Computed values

| crystal | space group | case | theory | result |
|---|---|---|---|---|
| Ta3W2Mo3 | Pmmm, orthorhombic | biaxially strained by +2% in the (001) plane | r²SCAN | longest Mo–X distance (X = first-shell neighbor) 2.815 Å; strain along the (001) plane normal -1.472 % |
| Ti4Mo3 | Cm, monoclinic | at 10 GPa | r²SCAN | longest Mo–X distance (X = first-shell neighbor) 3.272 Å; volume change -5.454 % |